Computed values

Within LDA, GaAlNP (11-20) (P3m1) (3.5 Å slab) is found to have an electron affinity of 3.25 eV.
An atomically thin sheet of tungsten telluride (WTe2) was studied in PBEsol, where its electron affinity equals 3.54 eV.
ordered In0.4Ga0.2Al0.4As (010) (Cm) (8.3 Å slab) was studied in PW91, where its electron affinity equals 3.89 eV.
Within PBE, zinc-blende MgTe (110) (11.5 Å slab) is found to have an electron affinity of 3.32 eV.
Within PBE+D3(BJ), ordered Ga0.5Al0.5Sb (010) (Pmc2_1) (15.2 Å slab) is found to have an electron affinity of 3.79 eV.
Within HSE06@PBE, ordered Mg0.25Cd0.25Zn0.5O (11-20) (P3m1) (6.7 Å slab) is found to have an electron affinity of 4.31 eV.
A sheet of ZnSnS2 (R3m) (1 layer) was studied in PBE0@PBE (remark: doubtful), where its electron affinity equals 3.78 eV.
A (001) film of SrS (about 9 Å thick, with Ba for the outermost Sr) was studied in LDA, where its electron affinity equals 2.04 eV.